DFT results

When SnNi₆Sr₂ (C2/m) is calculated with r2SCAN, the shortest bond length from Ni to its first coordination sphere is 2.350 Å and the maximum distance from Ni to its first-shell neighbors is 3.022 Å.